Simulation summary

1. Te2Cl (Fmmm): r2SCAN+D4 density 5.15 g/cm³, decomposition energy (negative if stable) 125 meV per atom, total DOS at the Fermi energy 0.20 per eV per atom; vs lab value: Te2Cl (Pnma): density 5.08 g/cm³ (single crystal, X-ray)
2. La₂GeAs (I4₁/amd): DFT (r2SCAN) density 5.85 g/cm³, decomposition energy (negative if stable) 117 meV per atom, energy of cohesion 4.93 eV atom⁻¹, total DOS at the Fermi energy 0.70 per eV per atom
3. manganese(II) orthosilicate (Mn₂SiO₄) (Fd3̄m): DFT (PBE) density 4.52 g/cm³, decomposition energy (negative if stable) 118 meV per atom, energy of cohesion 5.43 eV atom⁻¹; vs lab value: Mn2SiO4 (olivine, Pnma): density 4.1545 g/cm³ (298 K, X-ray diffraction)
4. tantalum digermanide (TaGe₂) (I4/mmm): DFT (r2SCAN) density 11.22 g/cm³, energy of cohesion 5.38 eV atom⁻¹, total DOS at the Fermi energy 0.252 per eV per atom; vs lab value: TaGe2 (CrSi2 type, P6222): density 11.392 g/cm³ (X-ray density)
5. TbNbO4 (P2/c): DFT (r2SCAN) density 5.87 g/cm³, decomposition energy (negative if stable) 127 meV per atom
6. U₃Ce₂Ba₂O₁₁ (R3̄m): r2SCAN+U density 8.36 g/cm³, decomposition energy (negative if stable) 63 meV per atom
7. Al₄MgCa (P6₃mc): DFT (r2SCAN) density 2.40 g/cm³, energy of cohesion 3.20 eV atom⁻¹, total DOS at the Fermi energy 0.43 per eV per atom
8. Mo2O3 (R-3c): r2SCAN+U density 6.62 g/cm³
9. ZnGd₂SeS₃ (Pc): DFT (PBE) density 5.76 g/cm³, energy of cohesion 4.54 eV atom⁻¹
10. β-Ag2Te (P21/c): DFT (PBE) density 8.10 g/cm³, decomposition energy (negative if stable) -28 meV per atom, energy of cohesion 2.55 eV atom⁻¹, total DOS at the Fermi energy 0.041 per eV per atom; vs lab value: density 8.318 g/cm³ (artificial material, specific gravity), cohesive energy 2.82 eV per atom (heats of formation)
11. BiNaTe₂ (R3̄m): r2SCAN+rVV10 density 6.26 g/cm³, decomposition energy (negative if stable) -63 meV per atom, energy of cohesion 2.80 eV atom⁻¹
12. BiRhCa (Pnma): DFT (r2SCAN) density 8.43 g/cm³, decomposition energy (negative if stable) -18 meV per atom, energy of cohesion 3.92 eV atom⁻¹, total DOS at the Fermi energy 0.51 per eV per atom
13. CrVO₅P (C2/c): r2SCAN+U density 4.04 g/cm³, decomposition energy (negative if stable) -7 meV per atom
14. Li9V15O32 (P-1): r2SCAN+U density 3.94 g/cm³, decomposition energy (negative if stable) 30 meV per atom
15. Rh₃GdB₂ (P6/mmm): DFT (PBE) density 10.10 g/cm³, decomposition energy (negative if stable) -3 meV per atom, energy of cohesion 6.26 eV atom⁻¹, total DOS at the Fermi energy 0.50 per eV per atom
16. ordered GdMg₀.₅Zn₀.₅ (Fm3̄m): DFT (r2SCAN) density 6.63 g/cm³, energy of cohesion 2.98 eV atom⁻¹, total DOS at the Fermi energy 0.647 per eV per atom